[DFT-PBEsol] Mg2ZnO3 (space group P3m1, trigonal), (0001)-plane biaxial strain: -0.8%: hole effective mass (harmonic mean over directions) = 0.980 mₑ, total energy per atom referenced to zero strain = 0.990 meV/atom, mean in-plane normal stress in the tension-positive convention = -1.551 GPa
[DFT-r2SCAN] H2ZnO2, sheet, +2% biaxial strain in its plane: E_vac − E_VBM = 4.2 eV
[TPSS] YLuRu6C4 (space group P6/mmm), +2.25% biaxial strain in the (0001) plane: electronic density of states near the Fermi level (within about 0.4 eV) = 0.468 states/eV per atom
[DFT-PBE] Bi4PO4Cl (space group C2/m, monoclinic), (001)-plane biaxial strain: -3%: computed Eg (direct) = 0.306 eV
[CHGNet 0.3.0 (machine-learned potential)] SiSn (space group P3m1): average volume per atom = 28 A^3/atom
[DFT-PBEsol] Mg2LaTe3F (space group P-6m2, hexagonal), (0001)-plane biaxial strain: +2.4%: average volume per atom = 26 A^3/atom
[SCAN] Mo3ReS4Te4 (space group Pm, monoclinic), under 2 GPa: electronic density of states near the Fermi level (within about 0.4 eV) = 0.312 states/eV per atom
[SCAN] B1 InN, +2.25% [110]/[001] shear strain: total energy per atom referenced to zero strain = 2.512 meV/atom, shear stress σs = 2.793 GPa
[DFT-PBE] YNi4Zn8 (space group I4/mmm, tetragonal): net magnetic moment μ = 0.0 μB/atom
[rigid-ion Morse (force field)] LiNbO3-type MnTiO3, (0001)-plane biaxial strain: -2.25%: total energy per atom referenced to zero strain = 12.94 meV/atom, mean in-plane normal stress in the tension-positive convention = -8.746 GPa
[DFT-PBE] PbSb2O6-type SrSb2O6, (0001)-plane biaxial strain: -2.4% (remark: without LO-TO splitting): highest phonon wavenumber at q = 0 (without LO–TO splitting) = 651 cm^-1
[GFN1-xTB (tight binding)] SnW2MoS8 (space group P3m1, trigonal) (remark: doubtful: it relaxed to a cell whose proportions differ from the given one's by over 8%): lowest zone-centre optic mode frequency (negative when imaginary) = 12.99 cm^-1
[DFT-PBEsol] rutile SnO2 (space group P42/mnm, tetragonal): computed Eg (direct) = 0.876 eV [experimental value: band gap = 3.54 eV (rutile, 298 K, direct)]
[DFT-PBE] Mn5Ag3Al5 (space group R3m, rhombohedral): net magnetic moment μ = 0.5 μB/atom
[rev-vdW-DF2] Cs2Pb2Br3Cl3 (space group R-3m, rhombohedral), (0001)-plane biaxial strain: +1%: average volume per atom = 40 A^3/atom
[DFT-PBE] ordered Zr0.25Ti0.75O2 (space group P-4m2, tetragonal): conduction-band effective mass = 0.69 mₑ
[revPBE+D3(BJ)] AlBNAs (space group P-6m2, hexagonal): computed bandgap energy = 0.4 eV
[PBE+D3(BJ)] WMoSe3Te (space group P3m1, trigonal): average volume per atom = 21 A^3/atom
[DFT-r2SCAN] Al4SbP3 (space group P-43m): average volume per atom = 23 A^3/atom
[DFT-PBE] FePt4Ni3 (space group P4mm): heat of formation = -0.1 eV/atom
[DFT-PBEsol] Mg4TiSnO8 (space group P2/m, monoclinic) (remark: doubtful): conduction-band effective mass = 2.16 mₑ
[Stillinger-Weber (force field)] ordered Cd0.75Zn0.25S (space group P-43m, cubic), (001)-plane biaxial strain: +0.5% (remark: without LO-TO splitting): highest phonon wavenumber at q = 0 (without LO–TO splitting) = 416 cm^-1
[MACE-MPA-0 (machine-learned potential)] hexagonal close-packed Al (remark: without LO-TO splitting): highest phonon wavenumber at q = 0 (without LO–TO splitting) = 234 cm^-1
[DFT (LDA)] ZrWN2 (space group P-3m1): electronic density of states near the Fermi level (within about 0.2 eV) = 0.285 states/eV per atom, mean magnitude of the group velocity on the Fermi surface = 3.964 10⁵ m/s